Relaxed structures from a DFT study of the ligand transfer F* + Al(CH3)3 → CH3* + AlF(CH3)2, which hands CH3 to a top Hf atom (originally bonded to 6 F; already with 1 CH3 in place of as many F) on HfF4(100)

They can include metastable forms and reference structures, such as a clean host or a free molecule. Learned potentials proposed many of the starting structures, and made any amorphous part.

A slab (C2F126H6Hf32), relaxed in r2SCAN+rVV10 with the first 54 atoms held:
166
Lattice="12.5099 0 0 -3.1301 12.1119 0 0 0 30" pbc="T T F"
F 6.862 3.337 6
F -0.847 4.198 6.009
F -0.958 9.393 6
F 3.844 10.254 6.009
F 12.185 1.041 6.611
F 3.534 3.062 6.595
F 4.365 7.097 6.611
F 8.224 9.118 6.595
F 9.27 5.714 6.898
F 1.45 11.769 6.898
F 7.005 0.626 7.086
F -0.815 6.682 7.086
F 9.272 3.13 7.294
F 1.452 9.186 7.294
Hf 7.364 2.529 7.61
Hf 10.753 4.718 7.566
Hf -0.456 8.585 7.61
Hf 2.933 10.774 7.566
F 1.586 2.205 8.095
F 6.276 8.261 8.095
F 4.196 5.037 8.199
F 8.885 11.093 8.199
F 5.468 2.561 8.308
F 10.158 8.617 8.308
F 11.482 2.902 8.389
F 3.661 8.958 8.389
Hf -0.117 1.059 8.47
Hf 3.429 3.119 8.461
Hf 4.573 7.115 8.47
Hf 8.118 9.175 8.461
F 7.421 4.031 8.985
F -0.319 5.206 9.028
F -0.399 10.087 8.985
F 4.371 11.262 9.028
F 1.973 4.347 9.243
F 6.662 10.404 9.243
F 10.512 0.708 9.254
F 3.602 1.217 9.28
F 8.157 1.512 9.276
F 6.129 6.044 9.302
F 2.691 6.764 9.254
F 8.292 7.274 9.28
F 0.337 7.568 9.277
F -1.691 12.1 9.302
F 9.638 5.04 9.384
F 1.818 11.096 9.384
F 0.243 1.979 10.409
F 4.248 3.604 10.396
Hf 7.881 5.522 10.368
Hf 1.084 5.927 10.354
F 4.932 8.034 10.409
F 8.938 9.661 10.396
Hf 0.06 11.578 10.368
Hf 5.774 11.983 10.354
F 7.169 0.317 11.445
F 8.645 3.891 11.432
F 6.281 4.606 11.425
F 2.787 5.406 11.412
F -0.675 6.322 11.398
F 5.301 10.259 11.448
F -1.532 10.648 11.405
F 7.473 11.461 11.405
F 4.689 0.392 11.493
F 2.291 0.915 11.504
F 9.41 1.501 11.55
F 0.618 4.202 11.466
F 9.321 6.447 11.536
F 6.969 6.989 11.513
F 1.656 7.576 11.488
F 0.853 9.996 11.495
F 0.01 0.383 12.341
Hf 0.906 2.263 12.329
F 2.771 3.075 12.332
Hf 4.379 4.425 12.317
Hf 5.612 8.336 12.34
Hf 9.078 10.482 12.297
F 4.692 6.454 12.375
F 7.479 9.15 12.368
F 11.403 2.567 12.722
F 3.62 8.627 12.711
F 9.847 8.627 12.72
F 5.151 2.563 12.771
F -0.257 8.108 12.944
F 10.339 4.76 13.015
Hf 5.963 0.698 13.13
Hf 9.399 2.913 13.123
Hf 10.653 6.782 13.116
Hf 1.631 8.889 13.123
F 2.523 10.792 13.113
F 7.535 2.093 13.189
F 4.002 0.429 13.913
F 8.045 4.322 13.942
F 5.619 9.706 13.933
F -2.086 10.775 13.907
F 1.659 1.199 13.978
F 0.865 3.566 13.955
F 3.119 4.842 13.954
F 5.639 4.787 13.951
F -0.263 5.769 13.993
F 1.847 7.008 14.01
F 6.348 7.291 14.044
F 7.896 11.015 13.955
F 4.487 11.856 13.979
F 9.76 1.036 14.066
F 0.278 10.093 14.112
F 8.833 6.631 14.169
F 10.046 3.314 15.044
F -1.54 7.676 14.976
F 2.477 9.187 15.045
Hf -0.638 11.693 15.046
F 5.993 1.376 15.093
Hf 1.405 5.207 15.085
Hf 6.176 11.375 15.09
Hf 7.073 5.712 15.167
F 0.687 0.1 16.006
F 7.104 9.758 15.992
F 6.695 3.803 16.08
F 1.194 11.232 16.129
F 8.338 0.823 16.174
F 2.206 3.614 16.164
F -0.242 4.383 16.168
F 2.877 5.999 16.246
F 4.624 10.476 16.209
F 2.958 1.153 16.274
F 8.733 5.233 16.342
F 5.415 5.962 16.27
F 0.556 6.73 16.264
F -1.03 10.092 16.316
F 7.506 12.081 16.527
F 7.419 7.308 16.562
Hf -0.851 8.088 16.933
F 9.665 8.563 16.903
Hf 6.86 1.993 17.004
F 11.197 2.24 17.02
Hf 10.375 4.156 16.987
Hf 2.726 10.129 16.956
F 10.818 6.187 17.211
F 1.035 8.926 17.197
F 6.23 0.044 17.349
F 4.807 2.475 17.26
F 3.744 8.272 17.284
F 8.705 2.96 17.364
Hf 12.223 0.666 17.788
Hf 7.825 8.907 17.778
Hf 2.815 2.42 17.862
Hf 3.865 6.379 18.049
F 0.806 2.593 18.09
F 8.821 10.698 18.14
F 1.679 0.446 18.309
F 3.244 4.405 18.319
F 6.138 9.433 18.493
H 6.644 5.908 18.733
F 10.664 4.108 18.838
F -0.961 8.208 18.802
F 2.675 10.117 18.833
F 6.816 2.128 18.875
C 5.687 6.119 19.212
H 1.454 7.034 19.337
F 8.386 7.875 19.251
F 11.423 0.836 19.472
F 3.395 2.04 19.6
C 2.505 6.94 19.638
H 5.48 5.269 19.88
H 5.832 6.985 19.872
H 2.788 7.912 20.059
H 2.537 6.203 20.448

A slab (AlC4F127H12Hf32), relaxed in r2SCAN+rVV10 with the first 54 atoms held:
176
Lattice="12.5099 0 0 -3.1301 12.1119 0 0 0 30" pbc="T T F"
F 6.862 3.337 6
F -0.847 4.198 6.009
F -0.958 9.393 6
F 3.844 10.254 6.009
F 12.185 1.041 6.611
F 3.534 3.062 6.595
F 4.365 7.097 6.611
F 8.224 9.118 6.595
F 9.27 5.714 6.898
F 1.45 11.769 6.898
F 7.005 0.626 7.086
F -0.815 6.682 7.086
F 9.272 3.13 7.294
F 1.452 9.186 7.294
Hf 7.364 2.529 7.61
Hf 10.753 4.718 7.566
Hf -0.456 8.585 7.61
Hf 2.933 10.774 7.566
F 1.586 2.205 8.095
F 6.276 8.261 8.095
F 4.196 5.037 8.199
F 8.885 11.093 8.199
F 5.468 2.561 8.308
F 10.158 8.617 8.308
F 11.482 2.902 8.389
F 3.661 8.958 8.389
Hf -0.117 1.059 8.47
Hf 3.429 3.119 8.461
Hf 4.573 7.115 8.47
Hf 8.118 9.175 8.461
F 7.421 4.031 8.985
F -0.319 5.206 9.028
F -0.399 10.087 8.985
F 4.371 11.262 9.028
F 1.973 4.347 9.243
F 6.662 10.404 9.243
F 10.512 0.708 9.254
F 3.602 1.217 9.28
F 8.157 1.512 9.276
F 6.129 6.044 9.302
F 2.691 6.764 9.254
F 8.292 7.274 9.28
F 0.337 7.568 9.277
F -1.691 12.1 9.302
F 9.638 5.04 9.384
F 1.818 11.096 9.384
F 0.243 1.979 10.409
F 4.248 3.604 10.396
Hf 7.881 5.522 10.368
Hf 1.084 5.927 10.354
F 4.932 8.034 10.409
F 8.938 9.661 10.396
Hf 0.06 11.578 10.368
Hf 5.774 11.983 10.354
F 7.158 0.332 11.413
F 8.674 3.907 11.449
F 6.284 4.596 11.419
F 2.769 5.396 11.433
F -0.669 6.35 11.396
F 5.288 10.263 11.447
F -1.528 10.648 11.403
F 7.463 11.456 11.413
F 4.679 0.396 11.483
F 2.289 0.921 11.517
F 9.425 1.514 11.529
F 0.608 4.202 11.468
F 9.347 6.43 11.521
F 6.976 6.976 11.516
F 1.633 7.57 11.513
F 0.845 9.977 11.473
F 0.003 0.386 12.324
Hf 0.91 2.278 12.342
Hf 4.382 4.424 12.326
F 4.681 6.445 12.347
Hf 5.608 8.324 12.329
F 7.47 9.143 12.348
Hf 9.079 10.482 12.297
F 2.786 3.076 12.36
F 3.608 8.627 12.713
F 9.851 8.624 12.72
F 5.167 2.565 12.766
F 11.426 2.572 12.755
F -0.271 8.137 13.021
Hf 5.965 0.699 13.103
Hf 9.415 2.886 13.132
F 10.368 4.75 13.101
Hf 10.661 6.77 13.113
Hf 1.617 8.914 13.115
F 2.512 10.801 13.069
F 7.546 2.073 13.168
F 3.994 0.481 13.915
F 8.072 4.277 13.926
F 5.661 4.776 13.934
F -0.169 5.813 13.922
F 5.596 9.666 13.918
F -2.093 10.803 13.897
F 4.498 11.817 13.899
F 9.758 0.973 14.002
F 1.593 1.202 14.007
F 0.938 3.596 13.989
F 3.147 4.86 14.017
F 8.769 6.612 14.048
F 6.306 7.275 14.021
F 7.893 10.969 13.957
F 1.901 7.092 14.068
F 0.3 10.162 14.097
F -1.671 7.557 15.019
Hf 6.139 11.323 15.046
F 6.067 1.295 15.072
F 10.039 3.185 15.082
Hf 1.434 5.285 15.133
Hf 7.135 5.711 15.117
F 2.476 9.314 15.069
Hf -0.66 11.736 15.057
F 7.041 9.736 15.978
F 8.364 0.779 16.125
F 6.792 3.794 16.062
F -0.304 4.434 16.083
F 4.534 10.452 16.148
F -2.401 12.101 16.145
F 5.463 5.943 16.247
F 0.473 6.764 16.237
F -1.097 10.015 16.22
F 1.118 11.335 16.158
F 2.853 1.22 16.273
F 8.824 5.183 16.257
F 2.843 6.107 16.328
F 10.623 0.011 16.432
F 2.023 3.693 16.418
F 7.558 7.267 16.39
Hf 2.616 10.178 16.928
Hf 6.935 1.976 16.961
F 4.925 2.386 17
Hf 10.409 4.126 16.999
Hf -0.955 8.068 16.97
F 11.392 2.27 17.122
F 9.574 8.478 17.128
F 0.951 8.963 17.091
F 10.811 6.148 17.323
F 6.32 0.003 17.397
F 8.771 2.885 17.385
F 3.487 8.558 17.65
Hf 12.065 0.48 17.802
Hf 3.072 2.622 17.848
Hf 7.585 8.861 17.838
F 3.976 4.437 17.858
F 5.796 7.872 18.04
F 8.859 10.6 18.043
F 1.2 1.635 18.132
Hf 4.252 6.49 18.05
F 6.441 10.275 18.489
H -1.285 11.122 18.505
F 3.91 0.964 18.777
F 6.757 2.158 18.828
H 1.56 6.93 18.836
F -0.839 8.176 18.843
F 1.821 10.58 18.803
F 10.644 4.068 18.86
C 2.48 6.621 19.342
H 6.395 5.345 19.352
F 8.18 8.055 19.437
F 11.314 0.752 19.496
F 2.63 3.132 19.612
C -1.118 11.173 19.591
C 5.445 5.754 19.73
H 2.277 5.687 19.874
Al 0.765 11.63 19.855
H -1.49 10.241 20.011
H -1.712 11.993 20.015
H 2.674 7.382 20.112
H 4.956 4.961 20.301
H 5.717 6.561 20.419
H 5.883 0.281 21.218
C 1.769 11.979 21.459
H 4.395 0.592 22.104
H 1.934 11.079 22.056

A slab (AlC4F127H12Hf32), relaxed in r2SCAN+rVV10 with the first 54 atoms held:
176
Lattice="12.5099 0 0 -3.1301 12.1119 0 0 0 30" pbc="T T F"
F 6.862 3.337 6
F -0.847 4.198 6.009
F -0.958 9.393 6
F 3.844 10.254 6.009
F 12.185 1.041 6.611
F 3.534 3.062 6.595
F 4.365 7.097 6.611
F 8.224 9.118 6.595
F 9.27 5.714 6.898
F 1.45 11.769 6.898
F 7.005 0.626 7.086
F -0.815 6.682 7.086
F 9.272 3.13 7.294
F 1.452 9.186 7.294
Hf 7.364 2.529 7.61
Hf 10.753 4.718 7.566
Hf -0.456 8.585 7.61
Hf 2.933 10.774 7.566
F 1.586 2.205 8.095
F 6.276 8.261 8.095
F 4.196 5.037 8.199
F 8.885 11.093 8.199
F 5.468 2.561 8.308
F 10.158 8.617 8.308
F 11.482 2.902 8.389
F 3.661 8.958 8.389
Hf -0.117 1.059 8.47
Hf 3.429 3.119 8.461
Hf 4.573 7.115 8.47
Hf 8.118 9.175 8.461
F 7.421 4.031 8.985
F -0.319 5.206 9.028
F -0.399 10.087 8.985
F 4.371 11.262 9.028
F 1.973 4.347 9.243
F 6.662 10.404 9.243
F 10.512 0.708 9.254
F 3.602 1.217 9.28
F 8.157 1.512 9.276
F 6.129 6.044 9.302
F 2.691 6.764 9.254
F 8.292 7.274 9.28
F 0.337 7.568 9.277
F -1.691 12.1 9.302
F 9.638 5.04 9.384
F 1.818 11.096 9.384
F 0.243 1.979 10.409
F 4.248 3.604 10.396
Hf 7.881 5.522 10.368
Hf 1.084 5.927 10.354
F 4.932 8.034 10.409
F 8.938 9.661 10.396
Hf 0.06 11.578 10.368
Hf 5.774 11.983 10.354
F 7.144 0.322 11.389
F 0.612 4.198 11.441
F 6.283 4.606 11.411
F 2.778 5.403 11.416
F -0.659 6.343 11.424
F -1.539 10.649 11.41
F 7.47 11.462 11.423
F 4.668 0.4 11.489
F 2.283 0.909 11.529
F 9.422 1.509 11.525
F 8.656 3.906 11.458
F 9.345 6.443 11.522
F 6.976 6.984 11.512
F 1.634 7.58 11.498
F 0.846 9.989 11.479
F 5.3 10.265 11.465
Hf 0.912 2.28 12.338
F 2.782 3.075 12.346
Hf 4.379 4.428 12.314
Hf 5.606 8.322 12.333
Hf 9.079 10.483 12.308
F 0.003 0.389 12.366
F 4.685 6.453 12.356
F 7.47 9.146 12.357
F 5.165 2.572 12.744
F 11.416 2.566 12.702
F 3.611 8.646 12.715
F 9.848 8.63 12.735
F 10.353 4.748 13.048
F -0.265 8.121 13.039
Hf 5.961 0.711 13.088
F 7.551 2.074 13.124
Hf 9.431 2.886 13.126
Hf 10.658 6.771 13.127
Hf 1.614 8.905 13.131
F 2.493 10.816 13.112
F 4.518 11.817 13.832
F 3.986 0.521 13.947
F 0.875 3.637 13.913
F 5.7 4.768 13.914
F -2.112 10.82 13.926
F 9.759 0.996 14.015
F 1.613 1.236 14.047
F 8.104 4.214 14.008
F 3.177 4.872 13.968
F -0.268 5.804 14.032
F 1.893 7.008 13.989
F 6.331 7.264 14.021
F 5.614 9.637 13.966
F 0.248 10.197 14.045
F 7.87 10.941 13.999
F 8.771 6.578 14.063
F 6.066 1.339 15.028
F -1.692 7.639 15.022
F 2.339 9.216 15.047
Hf 6.095 11.345 15.025
F 10.196 3.221 15.062
Hf 1.457 5.26 15.124
Hf 7.128 5.683 15.113
Hf -0.637 11.744 15.062
F 2.252 3.569 16.032
F 0.602 0.023 16.073
F 8.295 0.777 16.095
F 6.743 3.84 16.11
F 4.507 10.498 16.122
F 1.143 11.289 16.135
F -0.174 4.428 16.205
F 5.453 5.974 16.225
F 0.527 6.858 16.197
F 6.959 9.842 16.188
F 8.838 5.196 16.269
F -1.108 10.07 16.259
F 10.568 0.092 16.397
F 2.821 5.984 16.383
F 7.554 7.267 16.399
F 2.763 1.085 16.49
Hf 6.864 1.991 16.968
F 4.857 2.357 17.022
Hf 10.438 4.149 16.989
Hf -0.915 8.1 16.956
F 9.551 8.489 17.044
Hf 2.65 10.138 16.991
F 3.576 8.342 17.164
F 11.511 2.312 17.267
F 8.812 2.861 17.257
F 10.857 6.168 17.279
F 0.92 9.031 17.283
F 6.242 0.059 17.385
Hf 12.052 0.45 17.717
Hf 7.669 8.759 17.831
Hf 2.918 2.673 17.867
F 3.925 4.43 18.038
Hf 4.258 6.494 18.037
F 5.821 7.972 18.048
F 8.894 10.587 18.087
F 1.222 1.088 18.466
F 1.428 3.654 18.548
F 6.829 2.271 18.822
H 1.587 6.908 18.841
F -1.039 8.258 18.823
F 10.487 4.11 18.863
F 2.726 10.143 18.872
F 6.593 10.21 18.908
F 10.788 0.472 19.292
H 6.526 5.51 19.314
F 3.62 1.881 19.425
C 2.547 6.806 19.358
F 8.269 7.934 19.406
C 5.558 5.868 19.701
H 7.48 0.022 19.881
H 2.687 7.728 19.937
H 2.445 5.984 20.072
H 5.138 5.048 20.288
Al 6.743 11.316 20.34
H 5.797 6.69 20.385
C 5.001 12.022 20.75
H 9.041 10.329 20.966
H 8.189 0.892 21.227
H 4.474 11.362 21.444
C 8.118 10.593 21.491
H 7.78 9.681 21.99
H 8.388 11.3 22.28

A slab (C2F126H6Hf32), relaxed in r2SCAN+rVV10 with the first 54 atoms held:
166
Lattice="12.5099 0 0 -3.1301 12.1119 0 0 0 30" pbc="T T F"
F 6.862 3.337 6
F -0.847 4.198 6.009
F -0.958 9.393 6
F 3.844 10.254 6.009
F 12.185 1.041 6.611
F 3.534 3.062 6.595
F 4.365 7.097 6.611
F 8.224 9.118 6.595
F 9.27 5.714 6.898
F 1.45 11.769 6.898
F 7.005 0.626 7.086
F -0.815 6.682 7.086
F 9.272 3.13 7.294
F 1.452 9.186 7.294
Hf 7.364 2.529 7.61
Hf 10.753 4.718 7.566
Hf -0.456 8.585 7.61
Hf 2.933 10.774 7.566
F 1.586 2.205 8.095
F 6.276 8.261 8.095
F 4.196 5.037 8.199
F 8.885 11.093 8.199
F 5.468 2.561 8.308
F 10.158 8.617 8.308
F 11.482 2.902 8.389
F 3.661 8.958 8.389
Hf -0.117 1.059 8.47
Hf 3.429 3.119 8.461
Hf 4.573 7.115 8.47
Hf 8.118 9.175 8.461
F 7.421 4.031 8.985
F -0.319 5.206 9.028
F -0.399 10.087 8.985
F 4.371 11.262 9.028
F 1.973 4.347 9.243
F 6.662 10.404 9.243
F 10.512 0.708 9.254
F 3.602 1.217 9.28
F 8.157 1.512 9.276
F 6.129 6.044 9.302
F 2.691 6.764 9.254
F 8.292 7.274 9.28
F 0.337 7.568 9.277
F -1.691 12.1 9.302
F 9.638 5.04 9.384
F 1.818 11.096 9.384
F 0.243 1.979 10.409
F 4.248 3.604 10.396
Hf 7.881 5.522 10.368
Hf 1.084 5.927 10.354
F 4.932 8.034 10.409
F 8.938 9.661 10.396
Hf 0.06 11.578 10.368
Hf 5.774 11.983 10.354
F 7.145 0.316 11.412
F 0.612 4.193 11.436
F 6.277 4.609 11.416
F 2.775 5.406 11.425
F -0.645 6.334 11.432
F -1.513 10.637 11.408
F 7.479 11.461 11.394
F 4.682 0.368 11.505
F 2.299 0.925 11.52
F 8.634 3.896 11.464
F 9.341 6.444 11.523
F 6.978 6.985 11.508
F 1.645 7.597 11.469
F 0.872 9.984 11.466
F 5.301 10.261 11.45
F 9.412 1.488 11.568
F 0.031 0.381 12.32
Hf 0.912 2.292 12.341
Hf 4.384 4.426 12.33
Hf 5.613 8.314 12.333
Hf 9.083 10.483 12.291
F 2.788 3.085 12.37
F 4.689 6.45 12.363
F 7.476 9.147 12.358
F 11.419 2.537 12.729
F 3.604 8.64 12.722
F 9.842 8.625 12.725
F 5.163 2.558 12.771
F 10.367 4.744 12.989
F -0.277 8.121 12.999
Hf 5.965 0.699 13.115
Hf 9.428 2.895 13.141
Hf 10.648 6.769 13.143
Hf 1.593 8.899 13.082
F 7.532 2.077 13.167
F 2.498 10.796 13.185
F 3.968 0.518 13.923
F 0.891 3.677 13.917
F 5.706 4.751 13.932
F 5.617 9.641 13.918
F -2.113 10.807 13.911
F 7.859 11.036 13.919
F 4.543 11.817 13.854
F 1.587 1.246 14.033
F 8.112 4.205 14.049
F 3.187 4.914 13.981
F 1.869 7.023 13.959
F 6.345 7.244 14.026
F 9.707 1.063 14.141
F -0.291 5.818 14.086
F 8.793 6.548 14.093
F 0.262 10.163 14.063
F 10.264 3.314 15.021
F -1.692 7.681 15.015
Hf 6.139 11.312 15.042
F 6.072 1.221 15.113
F 2.371 9.136 15.084
Hf -0.676 11.756 15.058
Hf 1.474 5.299 15.151
Hf 7.127 5.673 15.167
F 2.301 3.634 16.039
F 7.082 9.741 15.96
F 4.497 10.322 16.028
F 0.67 0.004 16.094
F 1.186 11.299 16.055
F 6.724 3.756 16.168
F 5.439 5.932 16.247
F 0.548 6.987 16.195
F 8.241 0.565 16.256
F -0.109 4.497 16.26
F 8.813 5.152 16.325
F -1.042 10.062 16.269
F 10.598 0.033 16.411
F 2.84 1.131 16.406
F 2.827 6.12 16.402
F 7.546 7.247 16.415
Hf 2.639 10.096 16.821
Hf 6.91 1.919 17.023
Hf 10.473 4.128 16.978
Hf -0.957 8.114 16.988
F 11.543 2.317 17.129
F 9.556 8.499 17.082
F 4.923 2.201 17.211
F 8.845 2.783 17.163
F 10.858 6.168 17.243
F 0.961 9.163 17.457
F 3.092 11.88 17.611
F 3.462 8.565 17.729
Hf 12.014 0.46 17.814
Hf 7.601 8.856 17.835
Hf 2.881 2.646 17.881
F 3.942 4.395 17.954
F 5.788 7.889 18.044
Hf 4.305 6.429 18.128
F 8.955 10.596 18.126
F 1.289 1.146 18.363
F 6.484 10.316 18.421
F 1.44 3.71 18.528
F 10.468 4.075 18.845
F 7.003 2.022 18.884
F -0.971 8.19 18.862
H 1.698 6.892 19.083
H 6.606 5.306 19.157
F 11.09 0.769 19.411
F 8.177 8.061 19.439
F 3.573 1.99 19.506
C 2.658 6.636 19.546
C 5.68 5.658 19.638
H 2.5 5.729 20.136
H 5.278 4.818 20.207
H 5.987 6.439 20.342
H 2.889 7.444 20.254
